Simulation summary

α-cristobalite SiO2(101) surface with 4.9 single silanol groups per nm², C atom (in a molecule with no bond to the surface; bonded to H and 2 C; one of 2 alike) of intact adsorbed pyrrole, adsorbate coverage of 0.61 per nm²; HSE06 ΔSCF on r²SCAN+rVV10 geometries (remark: its lab check passed, but had no case like this); C 1s binding energy (referenced to the vacuum level of the adsorbate-free surface, calibrated to one measured line): 289.93 eV